DFT results

According to DFT-r2SCAN, Sc5InN5 (scandium indium nitride) (#123) has a G of 85 GPa and a Young's modulus (Y) of 208 GPa. According to DFT-r2SCAN, CsTi6W6N15 (cesium titanium tungsten nitride) (#162) has a G of 56 GPa and a Young's modulus (Y) of 148 GPa. According to DFT (LDA), Ni2PtP (nickel platinum phosphide) (#63) has a G of 80 GPa and a Young's modulus (Y) of 216 GPa. At the DFT-r2SCAN level, the La-Rh-In compound La11Rh4In9 (#65) shows a G of 27 GPa and a Young's modulus (Y) of 70 GPa. At the DFT-r2SCAN level, NaCa3CoO6 (sodium calcium cobalt oxide) (#15) shows a G of 56 GPa and a Young's modulus (Y) of 140 GPa. At the r2SCAN+rVV10 level, CsAgHfTe3 (cesium silver hafnium telluride) (#11) shows a G of 13 GPa and a Young's modulus (Y) of 33 GPa. At the r2SCAN+rVV10 level, Mg20Sb13 (P-3) shows a G of 16 GPa and a Young's modulus (Y) of 42 GPa. At the DFT-PBEsol level, the Ba-Sc-Ga compound BaScGa (#189) shows a G of 13 GPa and a Young's modulus (Y) of 36 GPa. At the DFT-r2SCAN level, CaNiO3 (calcium nickel oxide) (#62) shows a G of 91 GPa and a Young's modulus (Y) of 233 GPa. According to DFT-r2SCAN, LuTi2Ni4Pd5 (P4/mmm) has a G of 81 GPa and a Young's modulus (Y) of 212 GPa. According to DFT-r2SCAN, Ga2AlGe3As3O18 (#149) has a G of 124 GPa and a Young's modulus (Y) of 315 GPa. According to DFT-r2SCAN, Li3GaN2 (lithium gallium nitride) (#206) has a G of 97 GPa and a Young's modulus (Y) of 224 GPa. According to DFT-r2SCAN, NaTi9S16 (P-3m1) has a G of 26 GPa and a Young's modulus (Y) of 64 GPa. According to DFT-r2SCAN, W2B2C (#194) has a G of 286 GPa and a Young's modulus (Y) of 677 GPa. At the DFT-r2SCAN level, SmTiO2N (#31) shows a G of 107 GPa and a Young's modulus (Y) of 269 GPa. According to r2SCAN+rVV10, AsO (#156) has a G of 3 GPa and a Young's modulus (Y) of 8 GPa. According to DFT-r2SCAN, RbRu2O6 (rubidium ruthenium oxide) (#227) has a G of 83 GPa and a Young's modulus (Y) of 203 GPa. According to DFT-r2SCAN, MoRe2C (P3m1) has a G of 161 GPa and a Young's modulus (Y) of 420 GPa. According to r2SCAN+U, TiVO3 (titanium vanadium oxide) (#161) has a G of 83 GPa and a Young's modulus (Y) of 217 GPa. According to r2SCAN+rVV10, Tl3(SeO4)2 (R-3m) has a G of 16 GPa and a Young's modulus (Y) of 44 GPa. At the r2SCAN+rVV10 level, ordered Ba0.5Ca0.5Te (#194) shows a G of 21 GPa and a Young's modulus (Y) of 52 GPa. At the r2SCAN+rVV10 level, ZrGe8Si3Se24 (P1) shows a G of 13 GPa and a Young's modulus (Y) of 32 GPa. At the DFT (LDA) level, Th3As4 (thorium arsenide) (#220) shows a G of 60 GPa and a Young's modulus (Y) of 152 GPa. At the r2SCAN+U level, Cu5AuGe5BO18 (#1) shows a G of 28 GPa and a Young's modulus (Y) of 74 GPa. At the DFT-r2SCAN level, the Ti-Cu-Au compound Ti2CuAu2 (#139) shows a G of 50 GPa and a Young's modulus (Y) of 134 GPa. At the DFT-r2SCAN level, TlBaF5 (thallium barium fluoride) (#148) shows a G of 27 GPa and a Young's modulus (Y) of 71 GPa. At the DFT-r2SCAN level, Ba3Nb8H2O11 (#139) shows a G of 68 GPa and a Young's modulus (Y) of 169 GPa. At the DFT-r2SCAN level, Cu2VO4 (I41/amd) shows a G of 35 GPa and a Young's modulus (Y) of 92 GPa. According to DFT-r2SCAN, Zr20Sb12N3Te (#162) has a G of 60 GPa and a Young's modulus (Y) of 153 GPa. At the DFT-r2SCAN level, SnV2O6 (P-31m) shows a G of 113 GPa and a Young's modulus (Y) of 291 GPa. At the DFT-r2SCAN level, ScZr3C3Br2 (#11) shows a G of 36 GPa and a Young's modulus (Y) of 89 GPa. At the r2SCAN+U level, V4O9 (vanadium oxide) (#15) shows a G of 29 GPa and a Young's modulus (Y) of 72 GPa.